Calculated properties

Task: estimate the r2SCAN result for GaInSc6N8 [C2].
Answer: electron band mass 0.45 m_e

Task: estimate the PBEsol result for a substitutional platinum impurity at the zinc site (Pt_Zn) in zinc-blende ZnSe (1/16 substitution).
Answer: computed largest spacing between adjacent energy levels near the Fermi level 0.370 eV and computed energy separation between the highest filled and lowest empty states 0.000 eV
As measured, undoped ZnSe (F-43m) has a band gap of 2.71 eV (298 K).

Q: What does GAM give for the Cu2SiO3(110) surface [Cmc21] (4.7 Å thick) (remark: doubtful: it includes the strain energy of another functional's geometry)?
A: The surface energy is 0.4 J m⁻².

Q: What does PBEsol give for HfBaAs2 [R-3m]?
A: The formation energy is -1.1 eV/atom.

Task: estimate the PBEsol result for a substitutional sulfur impurity at the chlorine site (S_Cl) (next to 1 Mg and 2 Mn) in a sheet of MnMg2Cl6 (1/18 substitution).
Answer: substitutional energy 1.7 eV

Task: estimate the PET-OMat-S (machine-learned potential) result for MoTi3C3N [R3m].
Answer: bulk modulus 269 GPa

Q: What does HSE06 give for NbTaK2O6 [Imm2]?
A: The mass density is 5.809 g/cc, the mean NN distance is 2.083 Å, the lattice constant a is 5.674 Å, the lattice parameter b is 7.935 Å, the c lattice constant is 5.689 Å and the average nearest-neighbor distance around Nb (CN = 6) is 2.001 Å.

Q: What does PET-MAD-S 1.6 (machine-learned potential) give for the (11-20) surface of CsKCd2Sb2 [P-3m1] (9.6 Å film)?
A: The surface energy is 0.4 J m⁻².

Q: What does r2SCAN give for the (110) surface of Ru4CuAl5 [P4/m] (9.3 Å film)?
A: The surface energy is 3.2 J m⁻².

Q: What does r2SCAN give for PtY5Te4 [I4/mmm] (remark: doubtful)?
A: The electronic DOS in a window of about ±0.2 eV centered on the Fermi energy is 0.588 states/eV per atom.

Q: What does rMS-RPBEl give for AlAgSc [P-62c] (remark: doubtful: it includes the strain energy of another functional's geometry)?
A: The formation energy is -0.4 eV/atom.

Task: estimate the HISS result for Al4Cr [I4/m].
Answer: electronic DOS in a window of about ±0.2 eV centered on the Fermi energy 0.196 states/eV per atom, spin polarisation near the Fermi level -11.27 % and largest atomic spin magnetic moment 1.080 μ_B